Simulation summary

Calculations on ZnCuAgSiTe4 (#82) with HSE06+D3 yield a theoretical smallest direct gap of 1.13 eV, a theoretical band-gap energy (incl. SOC) of 0.91 eV, a volumetric mass density of 5.97 g/cm3 and a signed distance to the hull of all other phases (positive above) of 23 meV atom⁻¹.
Calculations on the (110) surface plane of In6Pd4RhLi5 (#216) with r2SCAN (remark: on the Li2RhPd2In3 side of (110), next to Rh) yield a r2SCAN E_act for surface dissociation of CH4 (gas-phase initial state) of 0.76 eV, a ΔE‡_diss(CH4*, r²SCAN) of 0.91 eV and a transition-state (TS) energy for CH4 splitting at the r2SCAN level of 0.76 eV.